Within r²SCAN+rVV10, Ga2 O3 Sn2 (#194) is found to have a magnetic moment of 0.00 Bohr magnetons per atom.

Bi8 O42 Ru6 Sr7 (#143) was studied in DFT-r2SCAN, where its magnetic moment equals 0.00 Bohr magnetons per atom.

Within DFT-r2SCAN, the (111) surface of Cu6 Fe1 O8 (#225) is found to have a γ_surf of 0.84 J/m².

Within G0W0 with the Bethe-Salpeter equation (from r²SCAN), B3 La2 N6 Y1 (#2) is found to have a lowest G₀W₀-BSE excitation energy at Q = 0 of 3.62 eV.

Within r²SCAN+U, Mo3 O6 Sc1 (#206) is found to have a volume per atom of 12.3 Å^3/atom.

Within r²SCAN+DMFT at 600 K with a fixed double counting, Co4 Ga5 Ni1 (#83) (double counting: fixed, kelvin: 600) is found to have a magnetic-ion PDOS normalized to the total DOS at the poorer DMFT gap edge (0 when the gap is absent or determined by a wide band) of 0.00 %.

B1 Y3 (#62) was studied in DFT-r2SCAN, where its maximum atomic magnetic moment μ_max equals 0.23 μ_B, its magnetic polarization J equals 0.23 T and its absolute spin polarisation at the Fermi level equals 73 %.

Within r²SCAN+U+rVV10, by a search for non-collinear orders, Fe6 Ga1 Mn1 O18 Sc4 (#14) is found to have a net moment μ_net with unconstrained spin directions of 2.96 μB per formula unit.

Within r²SCAN+rVV10, LaBi3O6 (Cm) is found to have a density of 8.08 g/cm³, an energy above the convex hull of competing phases of 15 meV atom⁻¹ and an atomization energy per atom of 4.86 eV atom⁻¹.

α-Fe2O3 (R-3c) was studied in DFT-HSE06, where its average altermagnetic splitting ⟨ΔE⟩ from HSE06 equals 0.090 eV.

Within DFT-HSE06, K42Ag10MnTe27 (C2) is found to have a calculated Eg of 2.40 eV.

Within DFT-r2SCAN, Fe2Rh (Pmma) is found to have a maximum atomic magnetic moment μ_max of 3.29 μ_B, a magnetic polarization J of 2.12 T, an absolute spin polarisation at the Fermi level of 15 % and a FM stabilisation energy against the most favourable competing order of 72 meV per magnetic atom.

Within DFT-r2SCAN, the (0001) surface of Li6LaAs3 (P63mc) (remark: may be polar) is found to have a γ_surf of 0.52 J/m².

Ag1 Fe1 Pd2 (#123) was studied in DFT-r2SCAN, where its magnetic moment equals 0.00 Bohr magnetons per atom.

Al2 As1 Bi1 (#122) was studied in r²SCAN+rVV10, where its bulk modulus B equals 60 GPa.

Within r²SCAN+rVV10, Tl2V2O7 (Fd-3m) is found to have a density of 8.06 g/cm³, an energy above the convex hull of competing phases of 106 meV atom⁻¹, an atomization energy per atom of 5.00 eV atom⁻¹ and a total DOS at the Fermi energy of 0.28 per eV per atom.

Within DFT-r2SCAN, ScBP2 (I-42d) is found to have a density of 3.20 g/cm³, an energy above the convex hull of competing phases of 451 meV atom⁻¹, an atomization energy per atom of 4.88 eV atom⁻¹ and a total DOS at the Fermi energy of 0.25 per eV per atom.

Ca7 O12 Ru2 (#155) was studied in DFT-r2SCAN, where its G-modulus equals 58 GPa and its Young's modulus (Y) equals 147 GPa.

Within r²SCAN+rVV10, Ga3Bi5 (C2/m) is found to have a density of 8.94 g/cm³, an energy above the convex hull of competing phases of 25 meV atom⁻¹, an atomization energy per atom of 2.70 eV atom⁻¹ and a total DOS at the Fermi energy of 0.23 per eV per atom.

C1 Ta3 Ti1 (#11) was studied in DFT-r2SCAN, where its volume per atom equals 15.3 Å^3/atom.

O1 V1 (#166) was studied in DFT-HSE06, where its calculated Eg equals 2.71 eV.

Al1 F4 S1 Sm1 (#2) was studied in r²SCAN+rVV10, where its density equals 4.66 g/cm³ and its energy above the convex hull of competing phases equals 132 meV atom⁻¹.

Within DFT-r2SCAN, O3 Sc1 Si1 (#14) is found to have a calculated Eg of 3.80 eV.

Within r²SCAN+DMFT at 600 K with a fixed double counting, Co3 Si5 (#118) is found to have a magnetic-ion PDOS normalized to the total DOS at the poorer DMFT gap edge (0 when the gap is absent or determined by a wide band) of 0.00 %.

H1 V1 (#119) was studied in DFT-r2SCAN, where its magnetic moment equals 0.00 Bohr magnetons per atom.

Within DFT-r2SCAN, the (110) surface of Zn4SnGe4As6Te (F-43m) is found to have a γ_surf of 0.61 J/m².

Mg2Cr5C3 (R-3m) was studied in DFT-r2SCAN (remark: the magnetic order is undecided), where its maximum atomic magnetic moment μ_max equals 2.06 μ_B, its magnetic polarization J equals 0.00 T and its absolute spin polarisation at the Fermi level equals 0.00 %.

Within DFT-r2SCAN, C3 Mo1 N2 Ti4 (#194) is found to have a bulk modulus B of 295 GPa.

Within r²SCAN+U+rVV10, F8 Mo1 V1 (#38) is found to have a maximum atomic magnetic moment μ_max of 1.00 μ_B, a magnetic polarization J of 0.00 T and a FM stabilisation energy against the most favourable competing order of -27 meV per magnetic atom.

The (021) surface of B6 Li1 Si1 (#64) was studied in DFT-r2SCAN (remark: may be polar), where its γ_surf equals 2.52 J/m².

Within r²SCAN+DMFT at 600 K, paramagnetic, Ba10 Mo10 O29 (#83) (double counting: following, bands: r2scan, kelvin: 600) is found to have a DMFT-calculated electronic gap of the paramagnet of 0.0 eV, a maximum persistent local moment μ_loc (one Cartesian component, paramagnetic DMFT) of 1.61 μ_B and a maximum DMFT instantaneous local moment √⟨m_z²⟩ of 2.27 μ_B.

Within r²SCAN+U, Mo1 O4 Sn1 (#109) is found to have an E_f of -1.99 eV atom⁻¹.